Calculated properties

formula & symmetry & system & functional & mean electron mass [electron masses] & expt. \\
\hline
rhombohedral Na$_{2}$TaNbO$_{6}$ & R3 & - & PW91 & 0.64 & - \\
KAu3S2 & C2/m & +2.25% uniaxial strain along [001] & r2SCAN & 0.38 & - \\
monoclinic BaPbTi$_{2}$O$_{6}$ & Pm & -1% biaxial strain parallel to (001) & PBEsol & 0.72 & - \\
39R-silicon carbide & R3m & - & r2SCAN+rVV10 & 0.47 & SiC (phase not stated): electron mass = 0.6 m_e (mean value) \\
trigonal Cd$_{2}$ZnS$_{2}$Se & P3m1 & +2.25% (0001) biaxial strain, out-of-plane dimension fixed & PBE & 0.11 & - \\
rhombohedral BST50 (BaSrTi$_{2}$O$_{6}$) & R3m & -0.8% biaxial strain parallel to (0001) & optB88-vdW & 1.03 & - \\
orthorhombic Zn$_{3}$SSe$_{2}$ & Cmc2$_{1}$ & -4.5% (100) biaxial strain, out-of-plane dimension fixed & PBE & 0.14 & - \\
SnSiO4 & P21 & +3.6% uniaxial strain along [100] & PBEsol & 0.54 & - \\